Calculated properties

formula; symmetry; case; theory; result
triclinic GaVO4; No. 2; -; r²SCAN+U; "volumetric mass density 4.08 g/cm3; energy above the convex hull of competing phases -20 meV per atom"
Hf9C8O2; R-3m; -; r²SCAN+rVV10; incompressibility 229 GPa
tetragonal CuMg2AlTe4; No. 82; -; r2SCAN meta-GGA; "volumetric mass density 4.43 g/cm3; energy above the convex hull of competing phases 19 meV per atom; cohesive energy (E_coh) 3.22 eV atom⁻¹"
Cd4Te3Se; Pmn21; -; HSE06 hybrid DFT; "calculated Eg^dir 1.50 eV; calculated Eg (with SOC) 1.25 eV"
tetragonal Ca4Si3B18; No. 119; -; r2SCAN meta-GGA; heat of formation -0.41 eV atom⁻¹
monoclinic TaPt3; No. 11; (001) slab; r2SCAN meta-GGA; work function Φ 5.07 eV
trigonal Li3LaAs2; No. 164; (01-13) slab; r2SCAN meta-GGA; surface energy γ 0.72 J/m²
monoclinic CrTeO6; No. 4; -; HSE06 hybrid DFT; calculated E_gap 2.95 eV
cubic W3Cu2SiC; No. 227; (311) slab; r2SCAN meta-GGA; surface energy γ 3.01 J/m²
LaRuSi2; Cmcm; -; r2SCAN meta-GGA; incompressibility 117 GPa
hexagonal Ag3Zn; No. 194; -; r2SCAN meta-GGA; heat of formation -0.01 eV atom⁻¹
triclinic Zn15PtTi16O48; No. 1; -; r²SCANh; atomic volume 10.3 Å³/atom